PBE run on orthorhombic RhCu [Cmmm, no. 65], at 12 GPa finished: average DOS within approximately ±0.2 eV of the Fermi level = 1.221 states/eV per atom, Fermi velocity averaged over the Fermi surface = 3.551 10⁵ m/s
PET-MAD-S 1.6 (machine-learned potential) run on trigonal TiTaNb2N4 [P3m1, no. 156] finished: average volume per atom = 10.4 Å3/atom